the Na-Ga-Sn compound NaGa2Sn2 in I4/mmm was studied in r2SCAN+rVV10, where its density equals 5.13 g/cm³, its energy above competing phases equals 106 meV/atom, its cohesive energy equals 2.89 eV/atom and its states at Fermi level equals 0.23 per eV per atom.